Simulation summary

| formula | space group | case | functional | remark | result |
|---|---|---|---|---|---|
| alpha-quartz SiO2 | P3221 | Ga on Si's site next to interstitial Cu, charge +1, spin 1/2, about C1 symmetry, nucleus: O with 1 Si at 1.64 Å, 1 Cu at 1.85 Å and 1 Ga at 1.91 Å, 1.85 Å from the atom with the most spin | HSE06 hybrid DFT | - | PAW-sphere p spin population of the atom 0.060 electrons |
| monoclinic HfO2 | - | Cu-Ca pair (Cu_i–Ca_Hf), charge 0, spin 1/2, about C1 symmetry, nucleus: O with 1 Cu at 1.94 Å and 3 Hf at 2.15 to 2.21 Å, 1.94 Å from the atom with the most spin | HSE06 hybrid DFT | - | PAW-sphere p spin population of the atom 0.072 electrons |
| alpha-Al2O3 | - | Si-Mg pair (Si_Al–Mg_Al), charge +1, spin 1/2, about C1 symmetry, nucleus: O with 4 Al at 1.88 to 2.04 Å, 2.47 Å from the atom with the most spin | HSE06 hybrid DFT | - | PAW-sphere p spin population of the atom 0.149 electrons |
| rutile tin(IV) oxide | - | rhenium replacing tin, charge +2, spin 1/2, about D2h symmetry, nucleus: O with 3 Sn at 2.05 to 2.10 Å, 3.78 Å from the atom with the most spin, mean of 4 alike | HSE06 hybrid DFT | - | PAW-sphere p spin population of the atom 0.009 electrons |
| wurtzite AlN | P63mc | Pd on Al's site, charge 0, spin 3/2, about C3v symmetry, nucleus: N with 3 Al at 1.86 to 1.88 Å and 1 Pd at 2.08 Å, 2.08 Å from the atom with the most spin, mean of 4 alike | HSE06 hybrid DFT | - | PAW-sphere p spin population of the atom 0.211 electrons |
| A-La2O3 | - | Sr-Si pair (Sr_La–Si_La), charge +1, spin 1/2, about C1 symmetry, nucleus: O with 1 Si at 1.65 Å and 2 La at 2.62 to 2.73 Å, 2.8 Å from the atom with the most spin | HSE06 hybrid DFT | a lower, rearranged state exists | PAW-sphere p spin population of the atom 0.049 electrons |
| tetragonal TiSrO3 | No. 140 | vacancy-Mg pair (V_O–Mg_Ti), charge +1, spin 1/2, on the O site with 4 Sr and 2 Ti at a mean 2.49 Å, about C1 symmetry, nucleus: Ti with 5 O at 1.76 to 1.95 Å, 1.94 Å from the atom with the most spin | HSE06 hybrid DFT | this charge is never the stable one; some of the distortion may be the host's own | PAW-sphere p spin population of the atom -0.004 electrons; atomic d spin population ρd (PAW sphere) -0.038 electrons |
| MgO | No. 225 | substitutional S on the O site (S_O), charge +3, spin 1/2, about C1 symmetry, nucleus: O with 6 Mg at 2.10 to 2.17 Å, 2.84 Å from the atom with the most spin | HSE06 hybrid DFT | this charge is never the stable one | PAW-sphere p spin population of the atom 0.074 electrons |